gas-phase dissociative electron attachment e⁻ + CH2=C=O → CO + CH2⁻, parent molecule: ketene / PBE0-D3(BJ)//ωB97X-D3(BJ) (remark: not checked against measurements) / thermodynamic threshold (T = 0 K): 3.07 eV
H3PO4 attack on a GeF3-OGe(OH)3 cluster representing GeO2 with Ge–O bond rupture in aqueous medium, plus 3 explicit H2O, etchant conc. 1 M, proceeding associatively / PBE0-D3(BJ)/SMD//B3LYP-D4 (remark: this method missed its lab check) / effective activation Gibbs energy at 25 °C (maximum rise above the lowest preceding minimum, reactants included): 46.0 kJ mol⁻¹ / per-bond log10 TST rate (rate in s⁻¹) for 1 M etchant at T = 25 °C: 4.7
reduced-density amorphous InGaZnO4 (ρ = 5.24 g cm⁻³), 96 O atoms, quenched sample no. 4, free of defects / LAK on r2SCAN geometries (remark: such values missed their lab check; a learned potential made the glass) / mean absolute C_Q(¹⁷O) (all sites): 3.92 MHz / mean oxygen-17 quadrupolar coupling magnitude C_Q for the 69 atoms with 3 metal nearest neighbours: 4.56 MHz / mean oxygen-17 quadrupolar coupling magnitude C_Q for the 27 atoms with 4 metal nearest neighbours: 2.27 MHz
the gas-phase dissociative electron attachment e⁻ + ZnMe2(thf) → ZnMe(thf) + CH3⁻, thf: tetrahydrofuran / ωB97M-V//ωB97X-D3(BJ) (remark: not checked against measurements) / thermodynamic threshold (T = 0 K): 3.19 eV
Cl impurity at the Σ9 (221)[1-10] symmetric tilt grain boundary in face-centered cubic Rh, on a Rh site at a distance of 1.7 Å from the grain boundary plane, 1 solute atom per 0.87 nm² of boundary / r2SCAN (remark: this method missed its lab check) / energy change on moving the solute from a substitutional site in bulk Rh to the segregation site: -0.87 eV
zinc-blende gallium arsenide, S on the As site, q = +1, without phonon-carrier scattering / PBEsol (partly with r2SCAN force constants) + T-matrix and Boltzmann transport (remark: the same calculation in r2SCAN missed its lab check on dopants that give free carriers; the defect's scattering is probably a little low) / defect density required to reduce the lattice thermal conductivity by 10% at 300 K: 7.1e+19 cm⁻³
CO2* → CO* + O* on Ru(0001) precovered with 11.8 O/nm², surface cell area 1.02 nm² / harmonic transition-state theory on optB88-vdW//rev-vdW-DF2 (remark: the same calculation in rev-vdW-DF2 missed its lab check on clean surfaces' barriers) / log₁₀ of the forward rate constant k_f (s⁻¹) at 200 °C: -3.9 / log₁₀ of the forward rate constant k_f (s⁻¹) at 300 °C: -1.3 / log₁₀ of the forward rate constant k_f (s⁻¹) at 400 °C: 0.5 / lg(k_rev/s⁻¹) at 300 °C, site-normalised, unit coverages: -0.1 / decadic logarithm of the reactive sticking coefficient at 300 °C in the absence of blocking by the layer: -13.0
reaction W(N(CH3)2)2* + O* → W(CH3NCH2)(N(CH3)2)* + OH* on W(110) / optB88-vdW//rev-vdW-DF2 (remark: the same calculation in rev-vdW-DF2 missed its lab check) / E_TS − E_IS, with the reactants adsorbed separately as the initial state: 1.88 eV
Σ27 (115)[1-10] symmetric tilt grain boundary in diamond-cubic Ge / HSE06 (remark: from thin grains and few k-points, so it can be tenths of an eV off) / calculated forbidden gap: 1.14 eV / highest occupied level minus bulk valence band maximum: -0.37 eV / lowest empty level relative to the bulk CBM: 0.06 eV
amorphous InZnO_x (In/Zn = 1/1), In atom (bonded to 6 O; 3.83 Å from the defect) at interstitial H (charge +1; as a hydroxyl; nearest metals Zn at 2.4 Å, In at 2.5 Å, Zn at 2.6 Å, In at 2.7 Å and Zn at 2.7 Å) / r2SCAN (remark: not checked against measurements; a learned potential made the glass; includes a lasting rearrangement of the glass; without the cell's charged background, about 0.2 eV higher per unit of positive charge; with the core hole its sign may differ) / initial-state In 1s core-level binding energy shift relative to the In average in the defect-free film: -0.03 eV / initial-state chemical shift of the In 1s XPS binding energy from the same atom's defect-free value: -0.07 eV
ferroelectric orthorhombic hafnium oxide, diffusion of interstitial Mo, path: the lowest for long-range travel along one line, charge +2 / r2SCAN (remark: a change of spin could lower the barrier; a rival form or path lies close; it may have changed its form; not checked against measurements) / diffusion barrier at -2% equibiaxial strain in the (001) plane: 2.844 eV / diffusion barrier at +2% equibiaxial strain in the (001) plane: 3.336 eV
clean Co(0001), ordered monolayer of the thiol C8H18S (R-SH → RS* + ½ H2, R = octyl), 1-molecule cell, 4.76 molecules/nm² / rev-vdW-DF2 (remark: this kind of calculation missed its lab check) / film thickness from the topmost atom of the uncoated substrate to the topmost atom of the monolayer, ignoring hydrogen: 10.1 Å
Ru_Pd substitutional impurity in unsupported 2D penta-PdSe2 / HSE06 (remark: such values missed their lab check) / (+1/0) charge transition level above the VBM: -0.19 eV / (+1/0) charge transition level below the CBM: 2.40 eV / (+1/0) transition level referenced to vacuum: -6.17 eV / (0/-1) charge transition level above the VBM: 1.68 eV / (0/-1) charge transition level below the CBM: 0.53 eV / (0/-1) transition level referenced to vacuum: -4.29 eV
cubic copper (Cu) in No. 225, F at an interstitial site, ground-state site, F source: HF, by-product: H2 / PBEsol on rescaled r2SCAN geometries (remark: not checked against measurements) / solution energy E_sol excluding zero-point energy: 3.44 eV / ZPE-corrected solution energy (ZPE from r2SCAN): 3.39 eV
Cl substituting for Co at the coincidence interface of Si-terminated CoSi2(111) with Ru(0001), one solute atom per 0.86 nm², matched at 7:13 surface cells, rotated by 5.2°, Ru strained by 2% and 2% / RPBE (remark: the same calculation in r2SCAN missed its lab check; an idealized interface, with no sites tried inside the Ru; the conductor would break within itself first) / Rice-Wang change in work of separation per solute atom, solute on the CoSi2 fracture surface (negative if embrittling): -2.78 eV
C2H6/TiSi(210) (Si termination, lattice parameters b < c < a) / r2SCAN+rVV10//rev-vdW-DF2 (remark: the same calculation in rev-vdW-DF2 missed its lab check) / E_ads (negative if bound): -0.40 eV / formation energy relative to CH4(g) and H2(g): 0.40 eV